Ga(010)/anti-CdI2-type Ta$_{2}$C(01$\bar{1}$1) interface | r2SCAN+rVV10 | spacing: 1.95 Å